DFT results

We ran rev-vdW-DF2 on CO adsorbed on Rh(111) and found that its shortest C-Rh distance (adsorbate C, surface Rh) is 2.07 Å and its C–O bond length in the adsorbate is 1.19 Å.